Calculated properties

r2SCAN meta-GGA run on tetragonal Au2BaGe (I-4m2) finished: formation enthalpy = -0.64 eV atom⁻¹